formula & space group & case & functional & calculated electronic band gap [eV] \\
\hline
CrSnO$_{2}$ & P6$_{3}$/mmc & moments aligned in the same direction & MS0 & 0.00 \\
TaMo$_{8}$ & I4/mmm & under 4.5 GPa pressure & DFT (PBEsol) & 0.00 \\
Bi5SnS5 & C2/m & - & r2SCAN meta-GGA & 0.00 \\
Y$_{5}$Se$_{7}$ & C2/m & - & HSE06 hybrid DFT & 0.00 \\
Rb2ScAlF4Cl4 & I4/mmm & - & HSE06 hybrid DFT & 6.10 \\
Ti$_{4}$IrAl$_{5}$ & P4/mmm & - & PBEsol+DMFT & 0.00 \\
V$_{2}$O & P-3m1 & - & mBEEF & 0.00 \\
Ta4Se3S5 & Cm & Cm order with 58% unlike pairs & HSE06+D3(BJ) & 0.00 \\
In$_{2}$VF$_{6}$ & C2/m & spin polarisation off & DFT (PBEsol) & 0.00 \\
YGaPbSi & P4/mmm & - & HSE06 hybrid DFT & 0.00 \\
GaSeS & P-1 & - & DD-RSH-CAM & 1.82 \\
LaB4C4 & P-6m2 & +2.4% biaxial strain in the (0001) plane, other dimensions held & HSE06 hybrid DFT & 0.00 \\
CoCu$_{3}$ & Pm-3m & moments aligned in the same direction & AM05 & 0.00 \\
Zn$_{2}$Ga$_{3}$AlO$_{8}$ & R-3m & +1.8% shear, axes [1-100] and [0001] & HSE06@PBE & 4.66 \\
Ti3Co2NiSi3 & Cm & +0.75% biaxial strain in the (001) plane & r2SCAN meta-GGA & 0.00 \\
Nb$_{2}$MoS$_{8}$ & C2/m & - & DFT (PBEsol) & 0.00 \\